First-principles data

| compound | symmetry | method | result | expt. |
|---|---|---|---|---|
| Nb4CN3 | P-6m2 | DFT (r2SCAN) | mass density 8.03 g cm⁻³; formation energy ΔEcp relative to the most competing phases 89 meV atom⁻¹; cohesive energy Ec 7.04 eV/atom; total DOS at the Fermi energy 0.41 per eV per atom | - |
| TlPd₃O₄ (thallium palladium oxide) | Fm3̄m | DFT (r2SCAN) | mass density 8.77 g cm⁻³; formation energy ΔEcp relative to the most competing phases -94 meV atom⁻¹; cohesive energy Ec 3.95 eV/atom | density 8.83 g/cm³ (cubic, calculated from lattice constant, X-ray density) |
| Ta11W5Bi | P4/nmm | r2SCAN+rVV10 | mass density 17.02 g cm⁻³; formation energy ΔEcp relative to the most competing phases 27 meV atom⁻¹; cohesive energy Ec 8.06 eV/atom; total DOS at the Fermi energy 0.89 per eV per atom | - |
| RhGa₇ZnAg₇Te₄S₁₂ | P1 | DFT (r2SCAN) | mass density 5.24 g cm⁻³; formation energy ΔEcp relative to the most competing phases 99 meV atom⁻¹; cohesive energy Ec 3.36 eV/atom | - |
| Ti₃₂Ba₇TeO₇₂ | Amm2 | DFT (r2SCAN) | mass density 4.48 g cm⁻³; formation energy ΔEcp relative to the most competing phases 19 meV atom⁻¹; cohesive energy Ec 6.61 eV/atom | - |
| InSbSe | P3m1 | r2SCAN+rVV10 | mass density 5.55 g cm⁻³; formation energy ΔEcp relative to the most competing phases 27 meV atom⁻¹; cohesive energy Ec 3.12 eV/atom | - |
| Ca₁₆Y₂₄ZnGe₂₃ (calcium yttrium zinc germanide) | Amm2 | DFT (r2SCAN) | mass density 4.52 g cm⁻³; formation energy ΔEcp relative to the most competing phases 40 meV atom⁻¹; cohesive energy Ec 4.30 eV/atom; total DOS at the Fermi energy 0.13 per eV per atom | - |
| Al₁₄Th₆Y₂RbTe₂ | R3̄m | DFT (r2SCAN) | mass density 5.96 g cm⁻³; formation energy ΔEcp relative to the most competing phases 39 meV atom⁻¹; cohesive energy Ec 4.64 eV/atom; total DOS at the Fermi energy 0.34 per eV per atom | - |
| LiHoO₂ (lithium holmium oxide) | P2₁/c | DFT (r2SCAN) | mass density 6.67 g cm⁻³; formation energy ΔEcp relative to the most competing phases 13 meV atom⁻¹ | - |
| Bi₄CrWO₁₂ (bismuth chromium tungsten oxide) | C2 | r2SCAN+U | mass density 8.21 g cm⁻³; formation energy ΔEcp relative to the most competing phases 40 meV atom⁻¹ | - |
| W4CoSi | P4/mcc | DFT (r2SCAN) | mass density 16.09 g cm⁻³; formation energy ΔEcp relative to the most competing phases 121 meV atom⁻¹; cohesive energy Ec 6.95 eV/atom; total DOS at the Fermi energy 0.49 per eV per atom | - |
| Ba₇Si₂₁N₃₂ | Pm | DFT (r2SCAN) | mass density 4.42 g cm⁻³; formation energy ΔEcp relative to the most competing phases 43 meV atom⁻¹; cohesive energy Ec 5.74 eV/atom | - |
| HgBe₄Te₅ (mercury beryllium telluride) | I4̄ | r2SCAN+rVV10 | mass density 5.93 g cm⁻³; formation energy ΔEcp relative to the most competing phases 18 meV atom⁻¹; cohesive energy Ec 3.25 eV/atom | - |
| Ta₂NbS₆ (tantalum niobium sulfide) | C2/m | rev-vdW-DF2 | mass density 6.04 g cm⁻³; formation energy ΔEcp relative to the most competing phases 21 meV atom⁻¹; total DOS at the Fermi energy 0.40 per eV per atom | - |
| CaMgSbCl | R-3m | r2SCAN+rVV10 | mass density 3.42 g cm⁻³; formation energy ΔEcp relative to the most competing phases 26 meV atom⁻¹; cohesive energy Ec 3.61 eV/atom | - |
| Ba-Sc-Sn compound BaScSn | P4/nmm | r2SCAN+rVV10 | mass density 4.92 g cm⁻³; formation energy ΔEcp relative to the most competing phases 24 meV atom⁻¹; cohesive energy Ec 4.02 eV/atom; total DOS at the Fermi energy 0.24 per eV per atom | - |
| WNiB | C2/m | DFT (r2SCAN) | mass density 13.68 g cm⁻³; formation energy ΔEcp relative to the most competing phases -3 meV atom⁻¹; cohesive energy Ec 6.66 eV/atom; total DOS at the Fermi energy 0.40 per eV per atom | - |
| Ti₄Cu₄La₄Ba₄O₂₃ | P4/mmm | DFT (r2SCAN) | mass density 6.49 g cm⁻³; cohesive energy Ec 6.05 eV/atom; total DOS at the Fermi energy 0.044 per eV per atom | - |
| La₃BSb | Pm3̄m | DFT (r2SCAN) | mass density 6.12 g cm⁻³; formation energy ΔEcp relative to the most competing phases 230 meV atom⁻¹; cohesive energy Ec 4.68 eV/atom; total DOS at the Fermi energy 0.71 per eV per atom | - |
| Hf4C3O | Cmmm | DFT (r2SCAN) | mass density 12.94 g cm⁻³; formation energy ΔEcp relative to the most competing phases 25 meV atom⁻¹; cohesive energy Ec 7.98 eV/atom; total DOS at the Fermi energy 0.20 per eV per atom | - |
| NiHfB₂O₆ | R3̄ | r2SCAN+U | mass density 6.09 g cm⁻³; formation energy ΔEcp relative to the most competing phases 0 meV atom⁻¹ | - |
| Ba2BS6 | P21/c | r2SCAN+rVV10 | mass density 3.51 g cm⁻³; formation energy ΔEcp relative to the most competing phases 6 meV atom⁻¹; cohesive energy Ec 4.57 eV/atom | - |
| AgGaSi3H2Br3 | C2/m | DFT (r2SCAN) | mass density 3.78 g cm⁻³; formation energy ΔEcp relative to the most competing phases 50 meV atom⁻¹; cohesive energy Ec 3.17 eV/atom | - |
| Ti-Mn-Al compound TiMnAl | Imma | DFT (r2SCAN) | mass density 4.68 g cm⁻³; formation energy ΔEcp relative to the most competing phases 41 meV atom⁻¹; cohesive energy Ec 4.15 eV/atom; total DOS at the Fermi energy 0.76 per eV per atom | - |
| Hf4Ru3Rh | Im-3m | DFT (r2SCAN) | mass density 13.74 g cm⁻³; cohesive energy Ec 7.08 eV/atom; total DOS at the Fermi energy 0.486 per eV per atom | - |
| Tl₂WO₄ (thallium tungsten oxide) | P3̄m1 | DFT (r2SCAN) | mass density 7.79 g cm⁻³; formation energy ΔEcp relative to the most competing phases 10 meV atom⁻¹; cohesive energy Ec 5.11 eV/atom | Tl2WO4 (hexagonal): density 7.854 g/cm³ |
| ScS₂H | R3m | DFT (r2SCAN) | mass density 2.31 g cm⁻³; formation energy ΔEcp relative to the most competing phases 58 meV atom⁻¹; cohesive energy Ec 4.44 eV/atom | - |
| V₂Si₄O₁₃ | P1 | DFT (r2SCAN) | mass density 2.31 g cm⁻³; formation energy ΔEcp relative to the most competing phases 32 meV atom⁻¹; cohesive energy Ec 6.21 eV/atom | - |
| 2H-MoTe2 | P63/mmc | r2SCAN+rVV10 | mass density 7.57 g cm⁻³; formation energy ΔEcp relative to the most competing phases -79 meV atom⁻¹; cohesive energy Ec 3.98 eV/atom | density 7.7 g/cm³, cohesive energy 4.05 eV per atom (heats of formation) |
| MgTi₂O₄ (magnesium titanium oxide) | Cmcm | DFT (PBEsol) | mass density 4.53 g cm⁻³; formation energy ΔEcp relative to the most competing phases 38 meV atom⁻¹; total DOS at the Fermi energy 0.33 per eV per atom | MgTi2O4 (spinel, Fd-3m): density 4.05 g/cm³ (pycnometry) |
| Ca-Y-Sc-Mg compound Ca₃Y₃ScMg₂₂ | R3m | DFT (r2SCAN) | mass density 2.14 g cm⁻³; formation energy ΔEcp relative to the most competing phases 34 meV atom⁻¹; cohesive energy Ec 2.13 eV/atom; total DOS at the Fermi energy 0.73 per eV per atom | - |
| Hg₃Pd₂Ir₃Te₆ (mercury palladium iridium telluride) | Cmcm | DFT (PBEsol) | mass density 10.90 g cm⁻³; formation energy ΔEcp relative to the most competing phases 83 meV atom⁻¹; total DOS at the Fermi energy 0.37 per eV per atom | - |